Simulation summary

formula & case & theory & remark & result \\
\hline
slab model of the monoclinic Hf$_{0.5}$Zr$_{0.5}$O$_2$ ($\bar{1}$11) surface (P21/c, free-standing, 6 cation layers) & Hf and Zr in alternate planes, with 2 H2O taken up on each face, doped with 2 Y for Hf and 1 O vacancy per 44 Å² cell, dopants in the middle layers & r²SCAN+rVV10 & not checked against measurements & dopant solution energy (bixbyite Y$_2$O$_3$ consumed, monoclinic HfO$_2$ formed) 0.739 eV per Y \\
free-standing HfO$_2$ slab (parent phase: polar orthorhombic Pca21, orientation: (111), cation layers: 6) & polar c axis, 1×2 supercell, 2 OH⁻ adsorbed on the positive surface and as many H⁺ on the negative, 2 Y substituting for Hf and 1 O vacancy, all per 90 Å² cell, dopants in the central layers & r²SCAN+rVV10 & not checked against measurements & dopant solution energy (bixbyite Y$_2$O$_3$ consumed, monoclinic HfO$_2$ formed) 0.620 eV per Y \\
a free-standing (101) film of 6 cation layers cut from anatase (I41/amd) TiO2 & 2×1 cell, bare, doped with 2 Y for Ti and 1 O vacancy per 39 Å² cell, dopants in the second cation layer & LDA on r²SCAN+rVV10 geometries & not checked against measurements & solution energy (taking up bixbyite Y2O3 and giving off rutile TiO2) 0.978 eV per Y; dopant-induced shift in the vacuum-level step ΔE$_{vac}$ (dopant side minus far side) -0.43 eV \\
a free-standing (-111) film of 6 cation layers cut from monoclinic (P21/c) ZrO2 & 2×1 cell, bare, doped with 2 Y for Zr and 1 O vacancy per 89 Å² cell, dopants in the second cation layer & PBEsol on r²SCAN+rVV10 geometries & not checked against measurements; includes a move of the O vacancy to the surface & dopant solution energy (bixbyite Y$_2$O$_3$ consumed, monoclinic ZrO$_2$ formed) 0.377 eV per Y; dopant-induced shift in the vacuum-level step ΔE$_{vac}$ (dopant side minus far side) -0.29 eV \\